According to rev-vdW-DF2, SiFI2* → SiFI* + I* on Si-terminated HfSi(210) (b < c < a) has a length of the breaking Si-I bond in the transition state of 3.38 angstrom, a rigid-slab imaginary frequency at the first-order saddle point, given as a positive number of 63 cm⁻¹, a net Bader charge of the adsorbate at the transition state of -0.82 e and a ZPE difference between transition state and initial state of -0.01 eV.
At the rev-vdW-DF2 level, the reaction SiI2CH3* → SiICH3* + I* on Si/Ti-terminated C54-TiSi2(131) (axes a < b < c) shows a length of the breaking Si-I bond in the transition state of 3.22 angstrom, a rigid-slab imaginary frequency at the first-order saddle point, given as a positive number of 61 cm⁻¹, a net Bader charge of the adsorbate at the transition state of -0.78 e and a ZPE difference between transition state and initial state of -0.01 eV.
At the rev-vdW-DF2 level, the reaction SiCl3I* → SiCl3* + I* on Ni/Si-terminated NiSi(010) (axes b < a < c) shows a length of the breaking Si-I bond in the transition state of 2.59 angstrom, a rigid-slab imaginary frequency at the first-order saddle point, given as a positive number of 97 cm⁻¹, a net Bader charge of the adsorbate at the transition state of -0.12 e and a ZPE difference between transition state and initial state of -0.02 eV.
At the rev-vdW-DF2 level, the reaction SiH2I2* → SiH2I* + I* on Si-terminated PtSi(011) (axes b < a < c) precovered with 3.8 CH3 per nm² (1.58 nm² cell) shows a length of the breaking Si-I bond in the transition state of 2.67 angstrom, a rigid-slab imaginary frequency at the first-order saddle point, given as a positive number of 101 cm⁻¹, a net Bader charge of the adsorbate at the transition state of -0.04 e and a ZPE difference between transition state and initial state of -0.05 eV.